Computed values

- CdGa3 in P4/mmm, tetragonal: r2SCAN meta-GGA density of states within about 0.2 eV of the Fermi level 0.332 states/eV per atom, mean Fermi velocity 14.26 10⁵ m/s
- AuCu I, [100] axis strained by +2%, remaining dimensions unchanged: r2SCAN meta-GGA density of states within about 0.2 eV of the Fermi level 0.276 states/eV per atom, mean Fermi velocity 10.17 10⁵ m/s, uniaxial stress, positive in tension 3.002 GPa
- MoPAs in C2/m, monoclinic: DFT (PBEsol) density of states within about 0.2 eV of the Fermi level 0.247 states/eV per atom, shear modulus (Hill average) 111.8 GPa, Young's modulus (Hill average) 277.2 GPa, Poisson's ratio (Hill average) 0.240, longitudinal speed of sound in a polycrystal 6.698 km/s, transverse speed of sound in a polycrystal 3.918 km/s
- CoAlGe in P4/nmm, tetragonal, -1% (110) biaxial strain: r2SCAN meta-GGA density of states within about 0.2 eV of the Fermi level 0.326 states/eV per atom, spin polarisation near the Fermi level 19.92 %, largest spin moment on one atom 0.660 μB, energy relative to the unstrained cell 2.686 meV/atom, mean in-plane stress, positive in tension -3.091 GPa
- T′-lanthanum copper oxide, -0.75% (100) biaxial strain: HISS density of states within about 0.2 eV of the Fermi level 0.082 states/eV per atom, energy relative to the unstrained cell 1.128 meV/atom, mean in-plane stress, positive in tension -1.708 GPa
- SrCuBi in I41md, tetragonal: DFT (PBEsol) density of states within about 0.2 eV of the Fermi level 0.326 states/eV per atom, shear modulus (Hill average) 25.06 GPa, Young's modulus (Hill average) 64.11 GPa, elastic constant C11 80.50 GPa, elastic constant C12 23.96 GPa, elastic constant C13 30.47 GPa
- TaWSi2C4 in P3m1, trigonal: DFT-LDA density of states within about 0.2 eV of the Fermi level 0.315 states/eV per atom
- PdAgN2 in R-3m, on the lattice of PdAgO2: DFT-LDA density of states within about 0.2 eV of the Fermi level 0.959 states/eV per atom, mean Fermi velocity 2.310 10⁵ m/s
- BiIn2SbTe6 in Cm: optB88-vdW density of states within about 0.2 eV of the Fermi level 0.115 states/eV per atom
- Mg2Sc2Ni in I4/mmm, -2% biaxial strain in the (001) plane: r2SCAN meta-GGA density of states within about 0.2 eV of the Fermi level 0.519 states/eV per atom, mean in-plane stress, positive in tension -1.084 GPa
- Rh2In3 in P-3m1, at 16 GPa: r2SCAN meta-GGA density of states within about 0.2 eV of the Fermi level 0.553 states/eV per atom
- ZrAuInSn in Pmmm, orthorhombic: MS1 density of states within about 0.2 eV of the Fermi level 0.372 states/eV per atom, mean Fermi velocity 6.403 10⁵ m/s